compound; symmetry; case; theory; remark; result
tetragonal HfZrTiGeO₈; I-4, #82; -; MACE-MPA-0 (machine-learned potential); -; "shear modulus (Hill average) 31.14 GPa; Young's modulus (Hill average) 88.75 GPa; elastic constant C11 360.2 GPa; elastic constant C12 158.9 GPa; elastic constant C13 120.2 GPa; elastic constant C33 282.0 GPa"
monoclinic Sn₃Ge₅S₄Se₄; Pm, #6; -; rev-vdW-DF2; doubtful: differences from other cells or methods may come from unequal k-meshes, smearings or other settings; hole mass (harmonic mean over directions) 0.344 m_e
tetragonal Sr₂HfTiO₆; I4/m, #87; neutral strontium vacancy, pure-element reservoirs, 30-atom supercell; PBEsol; -; formation energy 8.9 eV
hexagonal ThCu₂H₂; P6/mmm, #191; neutral hydrogen vacancy, pure-element reservoirs, 30-atom supercell; PBEsol; -; formation energy 0.5 eV